First-principles data

formula	space group	system	method	EA [eV]
ordered Mg0.5Zn0.5O	R3m, rhombohedral	(11-20) surface, slab thickness = 8.0 Å	AM05	3.15